- orthorhombic Rb4Mg2FeCl11 [Amm2, #38]: r2SCAN+U+rVV10 density 2.82 g/cm³
- double perovskite Ba2TmOsO6: r²SCAN density 8.46 g/cm³, energy relative to competing phases -96 meV per atom